Computed values

Q: What does r2SCAN meta-GGA give for Sr₂ZrO₄ in Pbam?
A: The band gap pressure coefficient is 10.6 meV/GPa, the computed band gap volume deformation potential is -1.26 eV, the computed V(∂Eg^dir/∂V) is -1.26 eV and the bulk modulus is 119 GPa.

Q: What does r2SCAN meta-GGA give for Mg2Cu4Ga3 in Cmce?
A: The unscreened free-carrier plasma energy ħω_p is 6.04 eV, the lowest bare plasma energy over all polarisations is 5.24 eV, the first (lowest) plasmon energy is 13.62 eV, the −ε1/ε2 at 633 nm is 0.85, the solar energy absorption of an opaque layer is 25 % and the T_lum (film thickness 10 nm) is 22 %.

Task: estimate the r2SCAN meta-GGA result for TaFe₅ in Cmmm.
Answer: μ0M 1.67 T and spin polarization of the density of states at the Fermi level -11 %

Task: estimate the r2SCAN+U result for FePdO₄ in I4₁md.
Answer: solar energy absorption of an opaque layer 60 %, T_lum (film thickness 10 nm) 40 %, spectral width of the indefinite-permittivity range 0.00 eV and mean imaginary part of the interband dielectric function from 800 to 2500 nm 20

Q: What does r2SCAN meta-GGA give for Nb₅Ga in Cmmm?
A: The unscreened free-carrier plasma energy ħω_p is 4.61 eV, the lowest bare plasma energy over all polarisations is 3.79 eV, the first (lowest) plasmon energy is 20.90 eV, the −ε1/ε2 at 633 nm is 0.20, the solar energy absorption of an opaque layer is 35 % and the T_lum (film thickness 10 nm) is 17 %.

Q: What does r2SCAN meta-GGA give for BaZn(SeO₃)₂ in P2₁/c?
A: The volume is 16.4 Å³/atom.

Q: What does r2SCAN + spin-orbit coupling give for SrZn2AsN in Cmcm?
A: The valence-band spin splitting is 0.00 meV, the coefficient α of the SOC-induced valence-band spin splitting is 0.00 eV Å, the SOC-induced conduction-band spin splitting is 0.00 meV and the CB spin-splitting coefficient α is 0.00 eV Å.

Q: What does r2SCAN meta-GGA give for Rh2IrPt in R-3m?
A: The computed band gap with SOC is 0.00 eV.